Calculated properties

With PBEsol, we obtain for RuCo4Ni in Amm2 a lattice constant a of 4.010 Å, a lattice constant b of 2.506 Å, a lattice constant c of 13.01 Å, a density of 10.05 g/cm³, a mean distance to the nearest neighbour of 2.461 Å and a shortest distance between two atoms of 2.446 Å.
With r²SCAN+D3(BJ), we obtain for I on the Se site in kawazulite (Bi2Te2Se) (1 out of 7) a lattice constant a of 4.350 Å, a lattice constant c of 30.87 Å, a mean distance from the doped site to its 6 nearest neighbours of 3.330 Å and a change in volume per atom of 1.797 %.
With HSE06, we obtain for S on the O site in Sr3NiPbO6 in No. 167 (1 out of 24) a lattice constant a of 9.803 Å, a lattice constant c of 11.43 Å, a mean distance from the doped site to its 2 nearest neighbours of 2.413 Å and a change in volume per atom of 2.915 %.
With HSE06, we obtain for Zn on the Ge site (6-fold site) in post-titanite CaGe2O5 (1 out of 8) a lattice constant a of 7.340 Å, a lattice constant b of 8.324 Å, a lattice constant c of 5.783 Å, a mean distance from the doped site to its 6 nearest neighbours of 1.999 Å and a change in volume per atom of 1.721 %.
With r2SCAN, we obtain for Bi on the Sn site in CdSnPSb in No. 1 (1 out of 10) a lattice constant a of 6.275 Å, a lattice constant b of 6.271 Å, a lattice constant c of 7.518 Å, a mean distance from the doped site to its 4 nearest neighbours of 2.840 Å and a change in volume per atom of 1.185 %.
Calculations on ordered Cd0.5Zn0.5O in No. 160 with r2SCAN yield a lattice constant a of 6.725 Å and a lattice constant c of 34.04 Å.
With r2SCAN, we obtain for InGa2As3 in No. 25 a lattice constant a of 4.107 Å, a lattice constant b of 12.35 Å and a lattice constant c of 5.818 Å.
With r²SCAN+D3(BJ), we obtain for Ag on the Zn site (site 1 of 2) in Zn2In2S5 in No. 160 (1 out of 8) a lattice constant a of 3.858 Å, a lattice constant c of 46.05 Å, a mean distance from the doped site to its 4 nearest neighbours of 2.471 Å and a change in volume per atom of 1.134 %.
With PBEsol, we obtain for Sr2VNbO6 in No. 12 a lattice constant a of 9.599 Å, a lattice constant b of 5.541 Å and a lattice constant c of 5.542 Å.
With PBEsol, we obtain for Co substituting for Pd in ErPdSb in F-43m (1 in 8) a lattice constant a of 6.483 Å, a mean distance from the doped site to its 8 nearest neighbours of 2.742 Å and a change in volume per atom of -1.317 %.
Calculations on Mo substituting for Ta (site 1 of 2) in Ta3Nb5N8 in P-6m2 (11.1% Mo) with r2SCAN yield a lattice constant a of 2.958 Å, a lattice constant c of 22.40 Å, a mean distance from the doped site to its 6 nearest neighbours of 2.201 Å and a change in volume per atom of -0.207 %.
With r2SCAN, we obtain for La on the Ba site (site 2 of 2) in Ba6NO3F2 in No. 12 (1 out of 18) a lattice constant a of 6.797 Å, a lattice constant b of 11.80 Å, a lattice constant c of 6.816 Å, a mean distance from the doped site to its 6 nearest neighbours of 2.583 Å and a change in volume per atom of -1.322 %.